DFT-PBEsol gives Mo2RhAl (P4/mmm, tetragonal) (remark: doubtful: the cell is unstable against strain in DFT) an elastic constant C11 of 248.3 GPa, an elastic constant C12 of 310.2 GPa, an elastic constant C13 of 163.1 GPa, an elastic constant C33 of 337.4 GPa and an elastic constant C44 of 101.9 GPa.
PET-MAD-S 1.6 (machine-learned potential) gives KAuH3 (I4/mmm, tetragonal) an elastic constant C11 of 42.23 GPa, an elastic constant C12 of 6.61 GPa, an elastic constant C13 of 14.39 GPa, an elastic constant C33 of 48.31 GPa and an elastic constant C44 of 18.33 GPa.